HISS run on substitutional Mg on an In site near the amorphous HfO₂/amorphous In₂O₃ interface, 3.0 Å into the amorphous In2O3 from interface 1 (remark: one site in one model; a metastable level in HSE06; the same calculation in HSE06 missed its lab check) finished: E_t − E_v (0/-1), a-In₂O₃ = 1.11 eV